Computed values

With HISS+SOC, we obtain for Ru₂AgCu₅ (P4/mmm) a computed band gap of 0.00 eV.
With DD-r²SCANH, we obtain for NaMoTl2F6 (Fm-3m) (-1% biaxial strain in the (111) plane) a computed band gap of 4.55 eV.